First-principles data

Formula & Space group & System & Theory & Remark & Result \\
\hline
Au9Ag2Sn & P4/mmm & neutral Ag monovacancy (VAg), 24-atom supercell, elemental reference states & MACE-MPA-0 (machine-learned potential) & - & formation energy 0.60 eV \\
Mg2ZrTiN4 & P2/m & neutral Zr monovacancy (VZr), 48-atom supercell, elemental reference states & HSE06 hybrid DFT & doubtful: it includes the strain energy of another functional's geometry & formation energy 12.33 eV \\
SrPbSn2O6 & Imm2 & neutral Sn monovacancy (VSn), calculated in a cell of 30 atoms & HSE06 hybrid DFT & - & mean outward shift of the defect site's first shell of neighbours 0.295 Å; largest shift of a host atom 0.846 Å \\
GaAl5N4P2 & Cm & neutral Al vacancy (site 3 of 5), 24-atom cell, from the pure elements & SCAN+rVV10 & doubtful: it includes the strain energy of another functional's geometry & formation energy 4.87 eV \\
V8Pt & - & (101) slab, t_film ≈ 11 Å, surface ∥ parent {310}_cubic, outermost V → Ta & HSEsol & - & theoretical band gap 0.00 eV \\
ZrIn2Ga & P4/mmm & neutral antisite In on the Ga sublattice (InGa), 32-atom supercell, elemental reference states & r²SCAN+SOC & doubtful: it includes the strain energy of another functional's geometry & formation energy 0.27 eV \\
Rh7Ga & Fm-3m & Sn substituting for Ga, 1 in 4 & r2SCAN meta-GGA & - & density of states within about 0.4 eV of the Fermi level 0.998 states/eV per atom \\
La6IrO12 & R-3 & neutral La vacancy, 38-atom cell, from the pure elements & r2SCAN meta-GGA & - & formation energy 13.07 eV \\
InGaAsSb & P4mm & (110) surface plane, d_slab = 10.8 Å & HSE06 hybrid DFT & - & work function 4.30 eV \\
SrRhGe3 & I4mm & (100) surface, 8.8 Å film & r2SCAN meta-GGA & - & surface energy 0.92 J/m2 \\
CsRbHCl & R3m & (11-20) surface plane, d_slab = 9.1 Å & r2SCAN meta-GGA & - & electron affinity 0.45 eV \\
Y3Zn2Al7 & R-3m & neutral Al-on-Zn antisite, 48-atom cell & SOGGA & doubtful & density of states within about 0.4 eV of the Fermi level 0.362 states/eV per atom \\
TiVO4 & Pmma & (110) surface, 6.6 Å film & DFT (PBEsol) & - & mean distance to the nearest neighbour 1.789 Å; distance between the film's outermost nuclei 7.131 Å; shortest distance between two atoms 1.591 Å \\
chalcopyrite CdSnAs2 & I-42d & Ag-on-Cd substitution (AgCd), sublattice concentration 1/8 & B1WC & doubtful & net spin moment of the cell 1.001 μB \\
Au3TaSe4 & P-43m & - & r2SCAN meta-GGA & - & bulk modulus 33 GPa \\
Ba4CaF10 & I4/m & - & PET-MAD-S 1.6 (machine-learned potential) & - & elastic constant C44 26.73 GPa; Poisson's ratio (Hill average) 0.314; longitudinal speed of sound in a polycrystal 4.616 km/s; transverse speed of sound in a polycrystal 2.402 km/s; elastic Debye temperature 303.1 K \\